Calculated properties

gaseous SF6, name: sulfur hexafluoride by binary-encounter-Bethe (BEB) theory on G0W0 levels//ωB97X-D3(BJ) (remark: not checked against measurements) -> total electron-impact ionization cross section at 500 eV 5.82 Å², total electron-impact ionization cross section at 1000 eV 3.74 Å²